At the DFT (r2SCAN) level, Sc19Zr8N26 in Fm-3m shows a computed Eg of 0.00 eV.

According to DFT (r2SCAN), Sr7LaTa6V2O24 in No. 146 has a largest atomic magnetic moment of 1.94 μB, a Js of 0.07 T and an unsigned degree of spin polarisation at EF of 49 %.

According to r2SCAN, for the best-conducting or the mean polarisation, Na3GaV2O4 in R-3m has a lowest plasmon energy for the electric field along the most conductive direction or averaged over directions of 3.07 eV.

According to DFT (r2SCAN), CdZn2InO4 in No. 121 has a net spin moment of 0.00 Bohr magnetons per atom.

At the DFT (r2SCAN) level, ordered W0.5Mo0.5Te2 in No. 51 shows a formation energy per atom of -0.20 eV atom⁻¹.

At the strained cells' levels (r2SCAN, without spin-orbit coupling) level, Rb2Na2Sn2Sb2BrCl in P-3m1 shows an electron DP constant of 2.4 eV.

At the r2SCAN+rVV10 with independent particles and HSE06's gap, where absorption reaches 1 per μm level, LiCu4B10C10N10I5 in No. 1 (gap: HSE06, wavelength: 589, thickness: 500) shows an absorption onset (α = 1 μm⁻¹) of 0.80 eV.

At the DFT (r2SCAN) level, PbMgS2 in R-3m shows a ρ_calc of 5.58 g/cm3, an energy above the convex hull of competing phases of 68 meV per atom and a cohesive energy of 3.70 eV atom⁻¹.

At the DFT (r2SCAN) level, HfP2O7 (hafnium pyrophosphate) in No. 2 shows a shear modulus of elasticity of 51 GPa and a Young's modulus (Y) of 112 GPa.

According to DFT (r2SCAN), TiSnO4 in Pnc2 has a bulk modulus of 205 GPa.

According to DFT (r2SCAN), CaVO2 in No. 166 has a ρ_calc of 4.46 g/cm3, an energy above the convex hull of competing phases of 36 meV per atom and a cohesive energy of 5.83 eV atom⁻¹.

At the DFT (r2SCAN) level, La2NiIr3 in No. 166 shows a ρ_calc of 13.81 g/cm3, a cohesive energy of 6.33 eV atom⁻¹ and a N(EF) of 0.569 per eV per atom.

At the hybrid DFT (HSE06) level, Li2MgHfNb2W3O18 in No. 143 shows a net spin moment of 0.00 Bohr magnetons per atom.

At the hybrid DFT (HSE06) level, IrBO3 in No. 176 shows a computed Eg of 2.97 eV.

At the DFT (r2SCAN) level, ordered Cs3CuSiTe3.5Se0.5 in No. 8 shows a shear modulus of elasticity of 7 GPa and a Young's modulus (Y) of 17 GPa.

According to r2SCAN+rVV10, Cs2SnCl4 (211) in No. 139 has a specific surface energy of 0.16 J m-2.

At the Boltzmann equation in the hybrid HSE06 level, LiBe2GaSe4 in I-4 (temperature: 300) shows an average lattice thermal conductivity at 300 K from the Boltzmann transport equation (HSE06) of 19.70 W m⁻¹ K⁻¹, a lattice thermal conductivity along the least conductive direction at 300 K (BTE, HSE06) of 18.05 W m⁻¹ K⁻¹, a max-to-min anisotropy ratio of the phonon thermal conductivity at 300 K from HSE06 BTE calculations of 1.14, an average phonon linewidth-to-frequency ratio at 300 K from the Boltzmann transport equation with HSE06 of 0.68 % and a relative coherence contribution to the lattice thermal conductivity at 300 K (BTE, HSE06) of 0.32 %.

According to Boltzmann equation in PET-MAD, on a structure that the potential relaxed and DFT didn't, ZnAl2SiAs4 in No. 121 (temperature: 300) has a wave-like tunneling fraction of κL at 300 K from the Boltzmann transport equation with a machine learning potential of 0.33 %, a fractional four-phonon scattering rate Γ4/Γ_tot of heat-carrying phonons at 300 K from the Boltzmann transport equation (BTE) using an ML interatomic potential of 11.2 %, a phonon mean-free-path at a normalised accumulated thermal conductivity of 0.5 at 300 K (Peierls–Boltzmann equation, ML interatomic potential) of 310.4 nm, an a-axis lattice thermal conductivity at 300 K (BTE, machine-learned potential) of 33.01 W m⁻¹ K⁻¹, a b-axis lattice thermal conductivity at 300 K (machine-learned interatomic potential, phonon BTE) of 33.01 W m⁻¹ K⁻¹ and a c-axis lattice thermal conductivity at 300 K from the Boltzmann transport equation with a machine-learned potential of 31.62 W m⁻¹ K⁻¹.

According to r2SCAN+U, the (11-20) surface of LuMgFeO4 in R3m has an ionization energy of 4.89 eV.

At the derived from harmonic phonons (r2SCAN+U, with PBEsol+U's Born charges) level, rock-salt MnO in Fm-3m shows a harmonic volumetric phonon heat capacity ρc_v at 298 K calculated with r²SCAN+U of 3.25 MJ/(m³·K).

At the Boltzmann equation in the hybrid HSE06 level, AlSiCN in No. 160 (temperature: 300, grain: 20) shows an average lattice thermal conductivity at 300 K from the Boltzmann transport equation (HSE06) of 264.20 W m⁻¹ K⁻¹, a lattice thermal conductivity along the least conductive direction at 300 K (BTE, HSE06) of 227.42 W m⁻¹ K⁻¹, a max-to-min anisotropy ratio of the phonon thermal conductivity at 300 K from HSE06 BTE calculations of 1.24, an average phonon linewidth-to-frequency ratio at 300 K from the Boltzmann transport equation with HSE06 of 0.16 %, a relative coherence contribution to the lattice thermal conductivity at 300 K (BTE, HSE06) of 0.22 % and a κl,avg (HSE06, T = 300 K, grain size 20 nm) of 32.4 W m⁻¹ K⁻¹.

According to DFT (r2SCAN), HfNb2C2 in No. 71 has a net spin moment of 0.00 Bohr magnetons per atom.

According to hybrid DFT (HSE06), Na6LaSb3 in No. 166 has a net spin moment of 0.00 Bohr magnetons per atom.

According to r2SCAN+rVV10, RuIr3In4 in Im-3m has a bulk modulus of 205 GPa.

According to r2SCAN+U with independent particles and HSE06's gap, Ni3GeO6 in R3 (gap: HSE06, wavelength: 589, thickness: 500) has a variation of the optical absorption onset with polarisation of 0.02 eV, an α(589 nm) of 0.00 per μm, a photovoltaic efficiency limit for an absorber thickness of 500 nm of 17.6 % and an independent-particle electronic dielectric constant of 7.25.

At the DFT (r2SCAN) level, Li2AlNbO4 in No. 194 shows a net spin moment of 0.00 Bohr magnetons per atom.

At the DFT-PBEsol level, Zr3Mo3GeC5 in No. 160 shows a net spin moment of 0.00 Bohr magnetons per atom.

At the DFT (r2SCAN) level, Ti6Sb2O in P-3m1 shows an rms electron velocity at the Fermi level of 2.37 10⁵ m/s, a plasma frequency ωp along a of 2.70 eV, a Drude plasma frequency for E ∥ b of 2.70 eV and a plasma frequency along the c axis of 2.82 eV.

According to DFT (r2SCAN), NaGeB6 in No. 64 has a hydrogenic donor ionization energy ED of 134.2 meV, a donor Bohr radius of 5.9 angstrom and a total (electronic + ionic) dielectric constant ε0 for screening of a point charge of 9.1.

At the DFT (r2SCAN) level, RaPbGe in No. 62 shows a computed Eg of 0.50 eV.

According to DFT (r2SCAN), SrCu2Si in No. 166 has an Allen-Dynes logarithmic average frequency ωln calculated with the r2SCAN functional of 14.3 meV and an electron–phonon coupling constant times mean square phonon energy in r2SCAN of 103 meV².

According to r2SCAN+U, Rb4Cu2HgO4 in No. 12 has a volume of 22.7 Å^3/atom.